DFT results

[PBEsol] Mg6Pd8SbAs (space group P2/m), +0.5% biaxial strain in the (001) plane: density of states within about 0.4 eV of the Fermi level = 0.345 states/eV per atom, energy relative to the unstrained cell = 0.533 meV/atom, mean in-plane stress, positive in tension = 1.086 GPa